Calculated properties

With PET-MAD-S 1.6 (machine-learned potential), we obtain for Ga$_3$InSr$_2$S$_8$ (No. 16) a G$_{Hill}$ of 22.75 GPa, a VRH Young's modulus of 56.94 GPa, a maximum zone-centre phonon frequency ω$_{max}$ of the modelled cell of 385.3 1/cm, a mixing energy relative to SrIn$_2$S$_4$ and SrGa$_2$S$_4$ in the I422 structure of 8.229 meV/atom, a Poisson's ratio (Voigt–Reuss–Hill average) of 0.252 and a v$_L$ (polycrystal) of 4.315 km s⁻¹.